Simulation summary

[r²SCAN] amorphous InGaZnO4, O atom (neighbours Ga at 1.83 Å (which has 4 O), Ga at 1.85 Å (3 O), Zn at 2.09 Å (5 O); 3.67 Å from the defect) at an O vacancy (charge +1; the missing O was bonded to 1 In and 3 Ga; nearest metals Ga at 2.0 Å, Ga at 2.3 Å, Ga at 2.4 Å, In at 2.5 Å and Ga at 3.7 Å) (remark: a learned potential made the glass; it may ionize in a larger cell; this form is never the stable one in HSE06): integrated s spin density within the atom's PAW sphere = 0.006 electrons, p component of the local spin magnetization in the PAW sphere = 0.041 electrons